DFT results

IrGaAl4 in I41/amd, (010) surface, 6.3 Å film
functional: HSE
DOS within ~0.2 eV of E$_{F}$: 0.393 states/eV per atom

LaRuNiAs$_{2}$ (1 0 0) in P4/nmm, 8.5 Å thick film
functional: r²SCAN
DOS within ~0.2 eV of E$_{F}$: 0.734 states/eV per atom

Ir$_{3}$Rh (1 1 1) in Pm$\bar{3}$m, 13.2 Å thick film
functional: MS1
remark: doubtful
DOS within ~0.2 eV of E$_{F}$: 1.091 states/eV per atom

BaAuNiSn$_{2}$, (100) film, ~9 Å thick, indexed on the ordered crystal's axes, outermost Sn replaced by Ge
functional: HSE
DOS within ~0.2 eV of E$_{F}$: 0.503 states/eV per atom

CoAg$_{2}$Cu$_{3}$ (10$\bar{1}$0) in P$\bar{3}$m1, 9.2 Å thick film
functional: r²SCAN
DOS within ~0.2 eV of E$_{F}$: 0.409 states/eV per atom
spin polarization ratio near the Fermi energy: -29.18 %
maximum site-projected spin moment: 2.011 μB

Mg4IrPtSi2 in P-6m2, (11-20) surface, 8.4 Å film
functional: r²SCAN
DOS within ~0.2 eV of E$_{F}$: 0.262 states/eV per atom

Sc$_{3}$Se$_{2}$S (1 0 0) in Immm, 7.5 Å thick film
functional: N12
DOS within ~0.2 eV of E$_{F}$: 0.690 states/eV per atom

kotulskite (palladium monotelluride), (10$\bar{1}$0) surface plane, 14.4 Å thick film
functional: DFT-LDA
DOS within ~0.2 eV of E$_{F}$: 0.499 states/eV per atom

PuOs2Si2 in I4/mmm, (100) surface, 4.1 Å film
functional: r²SCAN
remark: doubtful
DOS within ~0.2 eV of E$_{F}$: 0.778 states/eV per atom
spin polarization ratio near the Fermi energy: 27.64 %

Hf2CSi in P63/mmc
functional: HISS
DOS within ~0.2 eV of E$_{F}$: 0.262 states/eV per atom

YAuCuSi$_{2}$ (1 0 0) in I$\bar{4}$m2, 6.1 Å thick film
functional: r²SCAN
remark: doubtful
DOS within ~0.2 eV of E$_{F}$: 0.470 states/eV per atom

Ag$_{4}$Zn$_{5}$ (1 0 0) in I4/mmm, 12.4 Å thick film
functional: HSE
DOS within ~0.2 eV of E$_{F}$: 0.244 states/eV per atom